| Compound | System | Theory | Remark | Rice-Wang change in the work of separation per solute atom (negative if embrittling) (solute at its most stable site on either fracture surface) [eV] | Change in the work of separation per area (solute at its most stable site on either fracture surface) [J/m²] |
|---|---|---|---|---|---|
| In solute atom at the Σ3 (112) symmetric tilt grain boundary about [1-10] in fcc Cu | 0.63 nm² per solute atom | r2SCAN meta-GGA | only its sign was checked against measurements | -0.92 | -0.24 |